DFT results

ScY6GaN8 (P3m1) / PBEsol / average volume per atom: 15.8 Å3/atom
CdZn (Pm-3m) / HSE06 / average volume per atom: 19.0 Å3/atom
Mg4CuGa (I422), +2.4% biaxial strain in the (110) plane / vdW-DF-cx / average volume per atom: 19.8 Å3/atom
4H-tin disulfide, at 2 GPa / MACE-MPA-0+D3(BJ) (machine-learned potential) / average volume per atom: 21.3 Å3/atom
In3Ga2AsSb4 (R3m), +0.5% biaxial strain in the (0001) plane / PET-OMAD-S (machine-learned potential) / average volume per atom: 31.1 Å3/atom
Ni6Ga2Al (C2/m) / MACE-MPA-0 (machine-learned potential) / average volume per atom: 11.8 Å3/atom
InGeP (P3m1), +0.75% biaxial strain in the (0001) plane / r²SCAN / average volume per atom: 25.1 Å3/atom
Ti4RuFe3 (I4/mmm) / MACE-MPA-0 (machine-learned potential) / average volume per atom: 13.4 Å3/atom